Simulation summary

SiH3 on Ni-terminated δ-Ni2Si(100), axes b < a < c
functional: RPBE//rev-vdW-DF2
remark: the same calculation in rev-vdW-DF2 missed its lab check
E_f (vs. SiH4(g), H2(g)): -1.30 eV

CH3C(O)O adsorbed on Ru(10-15)
functional: r2SCAN+rVV10//rev-vdW-DF2
remark: the same calculation in rev-vdW-DF2 missed its lab check
E_form (ref. CH4(g), H2O(g), H2(g)): 0.41 eV

atomic C adsorbed on Al/Ni-terminated NiAl(110)
functional: optB88-vdW//rev-vdW-DF2
remark: the same calculation in rev-vdW-DF2 missed its lab check
E_f (vs. CH4(g), H2(g)): 2.00 eV

atomic C adsorbed on Rh(111) precovered with 4.0 CHC per nm², 1.01 nm² cell
functional: r2SCAN+rVV10//rev-vdW-DF2
remark: the same calculation in rev-vdW-DF2 missed its lab check on clean surfaces; the surface itself rearranges; the layer rearranges into a lower form than its reference; the slab's lower magnetic state isn't used
E_f (vs. CH4(g), H2(g)): 1.81 eV
change in adsorption energy relative to the clean surface (positive = weaker binding): 0.41 eV

interstitial Cl in amorphous Ga-Zn oxide (Ga:Zn = 1:2), at a site where it rests at charge -1 as a chloride ion, with Cl bonded to Zn at 2.27 Å, Fermi level at the conduction band minimum, against ½Cl2
functional: r²SCAN
remark: a learned potential made the glass; not checked against measurements; one site in one model
formation energy of the defect in the -1 charge state: -1.83 eV

MoO/Mo3Si(110) (Si-terminated)
functional: rev-vdW-DF2
remark: this method missed its lab check
formation energy (reference species: Mo(s), H2O(g), H2(g)): -0.09 eV

oxygen vacancy (V_O) in amorphous indium zinc oxide with In:Zn = 1:5, mean of 9 O sites, each with 1 In + 3 Zn nearest neighbours, E_F = CBM, against ½O2
functional: HSE
remark: a learned potential made the glass; not checked against measurements; some of its traps are shallow in r2SCAN, and may ionise in a larger cell
formation energy of the defect in the 0 charge state: 3.55 eV

Ni(NO) adsorbed on the Ni/Si termination of NiSi(111)
functional: rev-vdW-DF2
remark: this method missed its lab check; some starts fell apart, so it may be short-lived
energy of formation from Ni(s), NH3(g), H2O(g) and H2(g): 1.60 eV

F interstitial in amorphous In-Zn-O (In:Zn = 1:2), fluoride site at q = -1, F–Zn bond lengths 1.97, 2.05 and 2.40 Å, E_F at the CBM, referenced to ½F2
functional: HSE
remark: a learned potential made the glass; not checked against measurements; one site in one model
formation energy of the defect in the -1 charge state: -2.83 eV

Rh(C2H4)(CO)2 adsorbed on Al/Rh-terminated RhAl(110)
functional: rev-vdW-DF2
remark: this method missed its lab check
energy of formation from Rh(s), CH4(g), H2O(g) and H2(g): 3.63 eV

Ir(CH2CHCH2)(ads) on IrSi(011) (b < a < c setting) with outermost Si layer
functional: r2SCAN+rVV10//rev-vdW-DF2
remark: the same calculation in rev-vdW-DF2 missed its lab check
formation energy (reference species: Ir(s), CH4(g), H2(g)): 2.50 eV

Nb(CO)4/NbSi2(10-12) (Si-terminated)
functional: r2SCAN+rVV10//rev-vdW-DF2
remark: the same calculation in rev-vdW-DF2 missed its lab check; the surface itself rearranges
energy of formation from Nb(s), CH4(g), H2O(g) and H2(g): 6.65 eV